* ZrAsTe (P4/nmm), NSP calculation: r2SCAN+rVV10 V/N 24.0 Å³/atom
* Bi₃GaAg₃Sc (Pm): r2SCAN+rVV10 V/N 23.2 Å³/atom
* CuCoAuSe3 (P21/c): r2SCAN+rVV10 V/N 17.7 Å³/atom
* Sn₃InSb (Imm2): r2SCAN+rVV10 V/N 34.9 Å³/atom
* ZrO₇N₂ (Pbcn): r2SCAN+rVV10 V/N 11.7 Å³/atom
* ordered In₀.₅GaAl₀.₅O₃ (P2₁/c): r2SCAN V/N 11.1 Å³/atom
* ordered Ga₀.₅Al₀.₅As₀.₅P₀.₅ (R3m): r2SCAN V/N 21.6 Å³/atom
* Fe₄Ge₃ (C2/m): r2SCAN V/N 13.4 Å³/atom